{"compound": "Pt1 Sb2 Sr1", "space_group": "#65", "method": "optB88-vdW", "remark": "doubtful", "mean Fermi velocity ⟨v_F⟩ [10⁵ m/s]": 4.712}
{"compound": "Au1 Cd1 Ga1 La1", "space_group": "#216", "method": "SCAN", "remark": "doubtful", "mean Fermi velocity ⟨v_F⟩ [10⁵ m/s]": 9.076}
{"compound": "titanium monosilicide (TiSi)", "space_group": "#123", "system": "on the lattice of TiAl", "method": "r2SCAN", "remark": "doubtful", "mean Fermi velocity ⟨v_F⟩ [10⁵ m/s]": 4.454}
{"compound": "Ag3 Mo1", "space_group": "#47", "method": "LDA", "remark": "doubtful", "mean Fermi velocity ⟨v_F⟩ [10⁵ m/s]": 3.348}
{"compound": "Au2 Sb1 Te1", "space_group": "#187", "method": "WC", "remark": "doubtful", "mean Fermi velocity ⟨v_F⟩ [10⁵ m/s]": 9.201}
{"compound": "Cu1 P2 Y1", "space_group": "#119", "method": "optB88-vdW", "remark": "doubtful", "mean Fermi velocity ⟨v_F⟩ [10⁵ m/s]": 4.224}
{"compound": "iron monosilicide (FeSi)", "space_group": "#221", "system": "+2% biaxial strain in the (111) plane", "method": "WC", "remark": "doubtful", "mean Fermi velocity ⟨v_F⟩ [10⁵ m/s]": 1.596}
{"compound": "In1 Ir1 Y2", "space_group": "#123", "method": "r²SCAN+rVV10+SOC", "remark": "doubtful", "mean Fermi velocity ⟨v_F⟩ [10⁵ m/s]": 3.648}